Calculated properties

Q: What does MACE-MPA-0 (machine-learned potential) give for Y substituting for Ca in BaCaS2 (P63/mmc) (1 in 8)?
A: The substitution energy is -0.27 eV.

Task: estimate the r2SCAN+rVV10 result for Fe incorporated on the Mo sublattice (FeMo) in tetragonal ordered W₀.₇₅Mo₀.₂₅Si₂ (#123) (1 of 4 replaced).
Answer: density of states within about 0.4 eV of the Fermi level 0.107 states/eV per atom, spin polarisation near the Fermi level 16.47 %, net spin moment of the cell 1.812 μB and largest spin moment on one atom 1.843 μB